Simulation summary

We ran PET-OMat-S (machine-learned potential) on hexagonal ordered Sn0.25Ge0.75 [#186] (+1.5% uniaxial strain along [0001]) and found that its energy relative to the unstrained cell is 1.694 meV/atom and its uniaxial stress, positive in tension is 1.352 GPa.
When trigonal ordered Ga0.5Al0.5N [#156] (+1.5% biaxial strain in the (11-20) plane) is calculated with PET-OMat-S (machine-learned potential), the energy relative to the unstrained cell is 5.977 meV/atom and the mean in-plane stress, positive in tension is 5.664 GPa.
When hexagonal Co1 Fe1 Sn2 [#191] (+3.6% biaxial strain in the (0001) plane, other dimensions held) is calculated with MACE-MPA-0 (machine-learned potential), the energy relative to the unstrained cell is 37.62 meV/atom and the mean in-plane stress, positive in tension is 8.647 GPa.
We ran r²SCAN on an ultrathin sheet of Mo2 Re1 S3 Se3 (+1.5% biaxial strain in its plane) and found that its energy relative to the unstrained cell is 6.086 meV/atom and its mean in-plane stress, positive in tension is 2.197 N/m.